| Crystal | Symmetry | System | Theory | Result |
|---|---|---|---|---|
| NbS7SeW3 | P3m1, #156 | - | GFN1-xTB (tight binding) | bulk modulus 59 GPa |
| zinc osmium nitride (Zn4OsN4) | P-43m, #215 | - | PET-OMat-S (machine-learned potential) | wavenumber of the lowest-lying optical phonon at the Brillouin zone centre (negative if imaginary) -78.03 cm⁻¹ |
| Hf2Ti2VN5 | C2/m | - | DFT-PBEsol | electronic DOS in a window of about ±0.2 eV centered on the Fermi energy 0.394 states/eV per atom |
| Sr2Hf7O16 | R-3 | -0.75% biaxial strain in the (0001) plane | DFT-PBE | cell volume per atom 12.6 Å³ per atom |